Formula, Space group, Case, Theory, Remark, Result, observed
X2-scandium monosilicate, -, -, PBE0, -, calculated lowest direct bandgap 7.23 eV; mass density 3.50 g/cm^3; E_compound − E_competing phases 15 meV atom⁻¹, density 3.49 g/cm³
TbMoB4, Pbam, -, HSE06 hybrid DFT, 4f levels left out, calculated lowest direct bandgap 0.57 eV, -
AgMnP2S6, C2, -, HSE06 hybrid DFT, -, calculated lowest direct bandgap 0.49 eV, -
In3Al8Sb13, P1, spin-paired calculation, HSEsol, -, calculated lowest direct bandgap 0.90 eV; mass density 4.84 g/cm^3, -